DFT results

PBE+D3(BJ) run on trigonal Se, -1.5% strain applied along the [1-100] axis (remark: without LO-TO splitting) finished: highest phonon wavenumber at q = 0 (without LO–TO splitting) = 202 cm-1; vs measured: unstrained Se (trigonal, P3121): highest zone-centre phonon 237 cm⁻¹ (A1 Raman)
DFT-LDA run on In2GaPSb2 (space group Imm2), +1.8% shear strain between [100] and [001] finished: elastic strain energy = 1.059 meV/atom, tangential stress = 0.653 GPa
DFT (PBEsol) run on AuGd2Sb4 (space group P-4m2) finished: cell volume per atom = 25.9 Å^3/atom
DFT (r2SCAN) run on Ta2GaC MAX phase (space group P63/mmc) finished: density of states N(E) averaged over approximately EF ± 0.2 eV = 0.367 states/eV per atom
GFN1-xTB (tight binding) run on SnSi3 (space group P-4m2), [001]–[100] shear strain: +3.6% finished: elastic strain energy = 3.774 meV/atom, tangential stress = 1.394 GPa
DFT (PBEsol) run on SnCd2Li4GeS8 (space group Pm), under an applied pressure of 2 GPa finished: cell volume per atom = 20.7 Å^3/atom
hybrid DFT (HSE06) run on CrTaN2 (space group P4/mmm), +1.5% (001) biaxial strain finished: magnetic moment per atom = 0.72 Bohr magnetons per atom
PET-MAD-S 1.6 (machine-learned potential) run on TaWSi4 (space group Cmmm) finished: minimum optical phonon frequency ω_min at the Γ point (imaginary modes negative) = 163.6 cm-1
GFN1-xTB (tight binding) run on GeSi3 (space group R3m) finished: cell volume per atom = 22.5 Å^3/atom
DFT (PBEsol) run on ZrSiC2 (space group P63mc), +3% biaxial strain in the (0001) plane (remark: without LO-TO splitting) finished: highest phonon wavenumber at q = 0 (without LO–TO splitting) = 786 cm-1
DFT (PBE) run on NbTiSr2O6 (space group P4/mmm), +1.6% uniaxial deformation along [100], cell otherwise fixed finished: density of states N(E) averaged over approximately EF ± 0.2 eV = 0.210 states/eV per atom, elastic strain energy = 2.964 meV/atom, axial stress under uniaxial loading (tensile positive) = 4.873 GPa
DFT (PBE) run on perovskite VSrO3, (001)-layered antiferromagnetic order (remark: doubtful) finished: magnetic moment per atom = 0.00 Bohr magnetons per atom